| crystal | symmetry | method | E$_f$ [eV atom⁻¹] |
|---|---|---|---|
| Fe(SCN)2 | C2/m | r2SCAN+rVV10 | 0.11 |
| ZnCu$_2$SiS$_4$ | C2/m, no. 12 | r2SCAN+rVV10 | -0.60 |
| NpSc$_3$Ba$_4$O$_{12}$ | Im$\bar{3}$m, no. 229 | DFT-r2SCAN | -3.35 |
| Pb4ScNb3O13 | R3m | DFT-r2SCAN | -2.46 |